{"compound": "TaCl5 precursor or reactant on an unpassivated monoclinic HfO2(001) surface", "system": "coverage 0.95 per nm², reacted: split into TaCl4 (on Hf and O) and Cl (on Hf), 1 Ta-Cl bond opened", "method": "HSE06-D3//r2SCAN+rVV10", "remark": "not checked against measurements; the surface is metastable, as it has a lower form; other products may be lower", "ΔE_ads, reactive, from the gas phase (exothermic < 0) [eV]": -4.95}
{"compound": "WF6 adsorbed on bare monoclinic ZrO2(001)", "system": "coverage 0.93 per nm², reacted: split into WOF4 (with O from the surface, on O and Zr) and 2 × F (on Zr), 2 W-F bonds opened", "method": "HSE06-D3//r2SCAN+rVV10", "remark": "not checked against measurements; the surface is metastable, as it has a lower form; other products may be lower", "ΔE_ads, reactive, from the gas phase (exothermic < 0) [eV]": -5.56}
{"compound": "SiH3(NiPr2) + bare rutile TiO2(110) system", "system": "coverage 0.87 per nm², reacted: its Si on 1 O, rearranged, and in the adsorbate 1 Si-H bond opened and 1 N-H bond formed", "method": "HSE06-D3//r2SCAN+rVV10", "remark": "not checked against measurements; electrons probably enter the slab's conduction band, so it's sensitive to the cell and method; depends on the slab's thickness; other products may be lower", "ΔE_ads, reactive, from the gas phase (exothermic < 0) [eV]": -1.88}